{"compound": "orthorhombic CuHf₂Si₃", "space_group": "Cmcm, No. 63", "method": "DFT (r2SCAN)", "V/N [A^3/atom]": 16}
{"compound": "Zn3Sb2P4", "space_group": "Pc", "method": "r2SCAN+rVV10", "V/N [A^3/atom]": 23}
{"compound": "SrCaLu2O5", "space_group": "P21/m", "method": "DFT (r2SCAN)", "V/N [A^3/atom]": 14}
{"compound": "triclinic WSb₂Se₅", "space_group": "P1, No. 1", "method": "r2SCAN+rVV10", "V/N [A^3/atom]": 27}
{"compound": "cubic SnNbFe₂", "space_group": "Fm-3m, No. 225", "method": "DFT-PBEsol", "V/N [A^3/atom]": 14}
{"compound": "hexagonal AlCuLa", "space_group": "P-62m, No. 189", "method": "BEEF-vdW", "V/N [A^3/atom]": 22}
{"compound": "CeCo4Al", "space_group": "Cmmm", "method": "DFT (r2SCAN)", "V/N [A^3/atom]": 15}
{"compound": "HgGeBi2", "space_group": "I-42d", "method": "r2SCAN+rVV10", "V/N [A^3/atom]": 34}